Computed values

- amorphous InGaZnO4 of low density (5.53 g/cm³), O atom (bonded to 1 In and 2 Ga; 3.45 Å from the defect) at an O vacancy (charge +2; the missing O was bonded to 2 In, 1 Ga and 1 Zn; nearest metals Ga at 2.2 Å, In at 2.3 Å, In at 2.6 Å, Zn at 3.7 Å and Zn at 3.7 Å): r²SCAN (remark: such values missed their lab check; a learned potential made the glass; includes a lasting rearrangement of the glass) ¹⁷O NMR quadrupolar coupling parameter C_Q 4.56 MHz, asymmetry parameter η of the electric field gradient tensor 0.41